First-principles data

A C-on-N substitution complexed with a H interstitial in β-trisilicon tetranitride in P6₃/m (charge -1, spin 1/2, on the N site with 3 Si at a mean 1.74 Å, about Cs symmetry, nucleus: N with 3 Si at 1.70 to 1.73 Å, 1.73 Å from the atom with the most spin) was studied in DD-PBE0 on HSE06 geometries (remark: this charge is never the stable one), where its isotropic ¹⁴N hfcc equals 57.2 MHz, its ¹⁴N dipolar HFCC A_dip (A∥ = A_iso + 2A_dip) equals 2.25 MHz, its e²Qq/h (¹⁴N) equals -1.76 MHz and its net spin within the atom's Voronoi cell equals 0.074 electrons.
A Si-on-Al substitution in aluminium nitride (charge 0, spin 1/2, about Cs symmetry, nucleus: N with 1 Si at 1.81 Å and 3 Al at 1.90 to 1.92 Å, 1.81 Å from the atom with the most spin) was studied in PBEsol on HSE06 geometries (remark: this charge is never the stable one), where its isotropic ¹⁴N hfcc equals 39.8 MHz, its ¹⁴N dipolar HFCC A_dip (A∥ = A_iso + 2A_dip) equals 0.95 MHz, its e²Qq/h (¹⁴N) equals 1.04 MHz and its net spin within the atom's Voronoi cell equals 0.046 electrons.
Within DFT-HSE06, a Cr-on-Ga substitution in gallium mononitride (charge +1, spin 1, about C3v symmetry, nucleus: N with 1 Cr at 1.88 Å and 3 Ga at 1.99 Å, 1.88 Å from the atom with the most spin, mean of 4 alike) is found to have an isotropic ¹⁴N hfcc of -4.68 MHz, a ¹⁴N dipolar HFCC A_dip (A∥ = A_iso + 2A_dip) of -1.07 MHz, an e²Qq/h (¹⁴N) of 0.07 MHz, a net spin within the atom's Voronoi cell of -0.026 electrons, an integrated s spin density inside the atomic PAW sphere of -0.004 electrons and a l = 1 component of the spin population in the atom's PAW sphere of -0.033 electrons.